Nb3WC4 (R-3m), (11-20) surface, 7.8 Å film by hybrid DFT (HSE06) => electronic DOS in a window of about ±0.2 eV centered on the Fermi energy 0.354 states/eV per atom